Calculated properties

Task: estimate the DD-PBE0 on HSE06 geometries result for the In_Hf defect in ferroelectric orthorhombic hafnium oxide (charge -2, spin 1/2, about C1 symmetry, nucleus: Hf with 7 O at 2.03 to 2.29 Å, 3.67 Å from the atom with the most spin) (remark: this charge is never the stable one; the electron may be partly the host's own).
Answer: atomic spin population (Voronoi partitioning) 0.014 electrons

Q: What does HSE06 ΔSCF on r2SCAN+rVV10 geometries give for a surface Ti atom (bonded to 5 O, and to O of the adsorbate; 0.7 Å below the adsorbate-free surface's top heavy atom) beside intact adsorbed iPrOH on pristine anatase TiO2(101) (surface coverage 0.86 nm⁻²) (remark: less sure for a transition metal in a compound)?
A: The XPS chemical shift of Ti 2p3/2 from the substrate component is 0.03 eV.